Calculated properties

Si vacancy near the interface of SiO2 on the polar faces of 4H-SiC (model 4), 3.8 Å into the 4H-SiC from interface 2, the C face, (000-1), of 4H-SiC against SiO2, at a site bonded to 4 C
functional: r²SCAN
remark: one site in one model; shallow levels aren't counted; the defect moves or rebonds away from this site
stable charge state at the VBM of 4H-SiC: 2 e
q(E_F = E_C), 4H-SiC: -3 e

initially clean Ge(100)-p(2×2) with buckled dimers after adsorption of 6.3 HCl molecules per nm², reaction HCl(g) → HCl(surface, split or whole), 1.28 nm² cell
functional: r2SCAN+rVV10
remark: this method missed its lab check on metals; a rebuilt layer, which a real surface needn't reach
mean energy of reaction for building up this coverage from zero: -1.19 eV
mean energy change of the reaction on going from 4.7 nm⁻² to this coverage: -0.26 eV

breaking of the silicon-silicon bond in Si(SiH3)(OH)F-SiH3 (a molecular model of silicon) by the HF2⁻ ion in water, 3 further explicit waters, etchant at 1 mol/L, associative path
functional: PBE0-D3(BJ)/SMD//B3LYP-D4
remark: this method missed its lab check
ΔG(separated reactants → reactant complex) at 25 °C: 16.9 kJ/mol
Gibbs free energy of the first transition state (Si-F bond formation and H transfer) relative to the separated reactants at 25 °C: 27.9 kJ/mol
relative Gibbs energy of intermediate 1 (adduct, 25 °C, separated reactants = 0): 12.7 kJ/mol
ΔG(TS2, Si–Si cleavage) vs. separated reactants at 25 °C: 55.3 kJ/mol
Gibbs free energy change at 25 °C from the separated reactants to the second intermediate, with the bond broken and a new group bonded to the central atom: 45.5 kJ/mol
Gibbs free energy of TS3 (2 H transfers) relative to the separated reactants at 25 °C: 45.4 kJ/mol

elementary step HCOOH* + F* ⟶ HCOO* + HF* on F-precovered Mo(110) at 10.7 F per nm², 1.12 nm² cell
functional: r2SCAN+rVV10//rev-vdW-DF2
remark: the same calculation in rev-vdW-DF2 missed its lab check on clean surfaces' barriers; an adsorbed state may be short-lived; the layer rearranges into a higher form than its reference, and a lower one may exist; the layer has a lower arrangement that the search missed
reverse activation barrier from the separately adsorbed products: 0.41 eV